DFT results

When D022 tantalum trialuminide (space group I4/mmm, tetragonal) is calculated with PBE, the ρ is 6.802 g/cm^3, the average nearest-neighbor distance is 2.731 Å, the length of lattice vector a is 3.862 Å, the lattice constant c is 8.574 Å and the average distance from the Ta site to its 12 nearest neighbors is 2.834 Å. In experiments on it, the density is 6.74 g/cm³ (tetragonal, theoretical density) and a = 3.851, c = 8.558 Å (D0_22).
We ran PBEsol on filled skutterudite Fe4LaP12 (+0.5% biaxial strain in the (001) plane) and found that its ρ is 5.211 g/cm^3, its average nearest-neighbor distance is 2.271 Å, its smallest first-neighbour distance of iron is 2.223 Å, its maximum first-shell bond length around iron is 2.232 Å and its lattice strain perpendicular to the (001) planes is -0.228 %. In experiments on unstrained Fe4LaP12 (Im-3), the density is 5.08 g/cm³ (X-ray density, X-ray diffraction).
When NiRuSi4 (space group R-3m, rhombohedral) is calculated with PBEsol, the ρ is 5.422 g/cm^3, the average nearest-neighbor distance is 2.352 Å, the length of lattice vector a is 3.860 Å, the lattice constant c is 19.37 Å and the average distance from the Ni site to its 8 nearest neighbors is 2.354 Å.
When Pd2AuAgZn2 (space group P-6m2) is calculated with PBE, the ρ is 11.30 g/cm^3, the average nearest-neighbor distance is 2.635 Å, the length of lattice vector a is 4.418 Å, the lattice constant c is 5.637 Å and the average distance from the Pd site to its 14 nearest neighbors is 2.900 Å.
We ran PBE on zinc-blende indium(III) phosphide and found that its ρ is 4.604 g/cm^3, its average nearest-neighbor distance is 2.575 Å, its length of lattice vector a is 5.947 Å and its shortest In nearest-neighbor distance is 2.575 Å. Experimentally, InP (F-43m) has a density of 4.787 g/cm³ (300 K) and a = 5.86 Å (cubic).
When WTiO5 (space group I4mm, tetragonal) is calculated with PBE, the ρ is 4.163 g/cm^3, the average nearest-neighbor distance is 1.861 Å, the length of lattice vector a is 5.173 Å, the lattice constant c is 9.292 Å and the average distance from the Ti site to its 5 nearest neighbors is 1.898 Å.
We ran r2SCAN on InHfZrC (space group P-6m2, hexagonal) and found that its ρ is 9.160 g/cm^3, its average nearest-neighbor distance is 2.496 Å, its length of lattice vector a is 3.336 Å, its lattice constant c is 14.92 Å and its average distance from the Hf site to its 3 nearest neighbors is 2.259 Å.
We ran PBEsol on Co2IrTiSi4 (space group Pm, monoclinic) and found that its ρ is 7.925 g/cm^3, its average nearest-neighbor distance is 2.397 Å, its length of lattice vector a is 5.122 Å, its lattice constant b is 3.681 Å, its lattice constant c is 5.685 Å and its interaxial angle β in the conventional cell is 113.2 degrees.
When magnesium metastannate (space group P4mm, tetragonal) is calculated with PBE+D3(BJ), the ρ is 4.563 g/cm^3, the average nearest-neighbor distance is 2.015 Å, the length of lattice vector a is 3.735 Å, the lattice constant c is 4.983 Å and the average distance from the Sn site to its 5 nearest neighbors is 2.030 Å.
When Rh4TaScLi2 (space group R-3m, rhombohedral) is calculated with PBE, the ρ is 9.171 g/cm^3, the average nearest-neighbor distance is 2.630 Å, the length of lattice vector a is 4.375 Å, the lattice constant c is 21.34 Å and the average distance from the Ta site to its 8 nearest neighbors is 2.647 Å.
When AlScN2 (space group I41/amd, tetragonal) is calculated with PBEsol, the ρ is 4.201 g/cm^3, the average nearest-neighbor distance is 2.038 Å, the length of lattice vector a is 4.351 Å, the lattice constant c is 8.349 Å and the shortest Al nearest-neighbor distance is 1.992 Å.
We ran PBE on MoTa5C6 (space group Cmmm, orthorhombic) and found that its ρ is 13.40 g/cm^3, its average nearest-neighbor distance is 2.212 Å, its length of lattice vector a is 4.457 Å, its lattice constant b is 13.39 Å, its lattice constant c is 4.456 Å and its average distance from the Mo site to its 6 nearest neighbors is 2.238 Å.